Q: What does GGA-PBEsol give for the solute Ga on the (111) surface of Cu [Fm-3m] (unreconstructed, with the A step (close-packed, with a square microfacet), on the vicinal (557) surface with terraces 12.4 Å wide, one Ga per 7.6 Å of step, with Ga in place of a top-layer Cu atom at the step's foot)?
A: The vertical position with respect to the bulk-terminated step edge (positive upward) is -1.88 Å, the in-plane offset Δx from the unrelaxed step edge in the step-down direction is 1.57 Å and the shortest Ga-Cu interatomic distance is 2.48 Å.

Q: What does GGA-PBEsol give for the Si solute atom at the (111) surface of cubic iridium [No. 225] (unreconstructed stepped (332) surface, 12.5 Å wide terraces, close-packed B steps with triangular microfacets, decorated with one Si adatom every 8.1 Å along the edge)?
A: The vertical position with respect to the bulk-terminated step edge (positive upward) is -0.31 Å, the in-plane offset Δx from the unrelaxed step edge in the step-down direction is 2.07 Å and the shortest Si-Ir interatomic distance is 2.36 Å.